Computed values

P-62m CaAgP(10-10) on Pnma SrZnO2(101) by r2SCAN+rVV10 with HSE06 band edges -> hole barrier from the film into the substrate 2.78 eV, electron barrier from the substrate into the film -0.93 eV
cubic YAG(110) with a cubic beryllium sulfide (110) overlayer by r2SCAN+rVV10 with HSE06 band edges -> hole barrier from the film into the substrate 2.40 eV, electron barrier from the substrate into the film 0.23 eV
cubic copper(I) chloride (100) with a cubic gallium phosphide (100) overlayer, fit 2 by r2SCAN+rVV10 with dielectric-dependent hybrid r2SCAN band edges (remark: not checked against measurements) -> hole barrier from the film into the substrate 0.12 eV, electron barrier from the substrate into the film -0.62 eV
tetragonal HgCdTe$_2$(001) [zincblende (100)] with a cubic cadmium telluride (100) overlayer by r2SCAN+rVV10 with HSE06 band edges -> hole barrier from the film into the substrate -0.21 eV, electron barrier from the substrate into the film 0.65 eV
triclinic magnesium pyrovanadate (001) with a monoclinic zirconia(110) overlayer by r2SCAN+rVV10 with HSE06 band edges -> hole barrier from the film into the substrate 1.34 eV, electron barrier from the substrate into the film 2.32 eV
hexagonal InGaO$_3$(11$\bar{2}$0) with a tetragonal cadmium silicon arsenide (101) overlayer by r2SCAN+rVV10 with HSE06 band edges -> hole barrier from the film into the substrate 2.90 eV, electron barrier from the substrate into the film 1.05 eV
P-4m2 CdZnTe2(001) [zincblende (100)] on Fd-3m Ge(100) by r2SCAN+rVV10 with HSE06 band edges -> hole barrier from the film into the substrate -0.98 eV, electron barrier from the substrate into the film -0.12 eV
rhombohedral alumina(0001) with a rhombohedral molybdenum disulfide (0001) overlayer by r2SCAN+rVV10 with HSE06 band edges -> hole barrier from the film into the substrate 1.40 eV, electron barrier from the substrate into the film -5.38 eV
B3 beryllium telluride (100) with a chalcopyrite magnesium germanium phosphide (001) overlayer, fit 2 by r2SCAN+rVV10 with HSE06 band edges (remark: not checked against measurements) -> hole barrier from the film into the substrate -0.74 eV, electron barrier from the substrate into the film -1.04 eV
orthorhombic rubidium trisulfide (100) with an orthorhombic germanium selenide (001) overlayer by r2SCAN+rVV10 with HSE06 band edges -> hole barrier from the film into the substrate 0.58 eV, electron barrier from the substrate into the film -0.48 eV
rhombohedral NaTmS$_2$(10$\bar{1}$4) with a tetragonal barium titanate (100) overlayer by r2SCAN+rVV10 with HSE06 band edges (remark: 4f levels left out) -> hole barrier from the film into the substrate -1.80 eV, electron barrier from the substrate into the film -1.68 eV
rhombohedral iron borate (10$\bar{1}$4) with a tetragonal CuBSe$_2$(110) overlayer by r2SCAN+rVV10 with HSE06 band edges -> hole barrier from the film into the substrate 2.30 eV, electron barrier from the substrate into the film 0.91 eV
hexagonal molybdenum disulfide (0001) with an anti-K2NiF4-type Ca$_4$P$_2$O(001) overlayer by r2SCAN+rVV10 with HSE06 band edges -> hole barrier from the film into the substrate 0.49 eV, electron barrier from the substrate into the film 1.08 eV
cubic TiPtGe(100) with a monoclinic gallium oxide (100) overlayer by r2SCAN+rVV10 with HSE06 band edges -> hole barrier from the film into the substrate -3.41 eV, electron barrier from the substrate into the film -0.75 eV
Pnma GeSe(001) on C2/m AlNbO4(20-1) by r2SCAN+rVV10 with HSE06 band edges -> hole barrier from the film into the substrate 2.60 eV, electron barrier from the substrate into the film -1.19 eV
P31c Si3N4(10-10) on Pm-3m Ca3PN(110) by r2SCAN+rVV10 with HSE06 band edges -> hole barrier from the film into the substrate -3.01 eV, electron barrier from the substrate into the film 1.52 eV
fluorite-type radium fluoride (110) with a tetragonal magnesium fluoride (100) overlayer by r2SCAN+rVV10 with HSE06 band edges -> hole barrier from the film into the substrate -2.49 eV, electron barrier from the substrate into the film -0.66 eV
tetragonal copper gallium diselenide (101) with a chalcopyrite magnesium germanium phosphide (101) overlayer, fit 2 by r2SCAN+rVV10 with dielectric-dependent hybrid r2SCAN band edges (remark: this method missed its lab check) -> hole barrier from the film into the substrate -0.40 eV, electron barrier from the substrate into the film 0.55 eV
orthorhombic Sr$_3$Sn$_2$O$_7$(100) with a cubic platinum diphosphide (100) overlayer by r2SCAN+rVV10 with HSE06 band edges -> hole barrier from the film into the substrate 3.74 eV, electron barrier from the substrate into the film 1.37 eV
cubic zinc sulfide (100) with a tetragonal zinc silicon arsenide (100) overlayer, fit 2 by r2SCAN+rVV10 (remark: not checked against measurements) -> hole barrier from the film into the substrate 0.97 eV, electron barrier from the substrate into the film -0.41 eV
monoclinic tantalum pentoxide (100) with a monoclinic niobium pentoxide (100) overlayer by r2SCAN+rVV10 with HSE06 band edges -> hole barrier from the film into the substrate -0.14 eV, electron barrier from the substrate into the film -0.72 eV
rhombohedral thallium bismuth sulfide (01$\bar{1}$2) with a rhombohedral NaInS$_2$(10$\bar{1}$4) overlayer by r2SCAN+rVV10 with HSE06 band edges -> hole barrier from the film into the substrate -1.40 eV
trigonal silicon nitride (10$\bar{1}$0) with an orthorhombic perovskite lanthanum chromite (100) overlayer by r2SCAN+rVV10 with HSE06 band edges -> hole barrier from the film into the substrate -1.27 eV, electron barrier from the substrate into the film -3.01 eV
tetragonal AgIn$_5$Se$_8$(001) with a K2NiF4-type Ba$_2$ZrS$_4$(001) overlayer by r2SCAN+rVV10 with HSE06 band edges -> hole barrier from the film into the substrate 0.19 eV, electron barrier from the substrate into the film 0.37 eV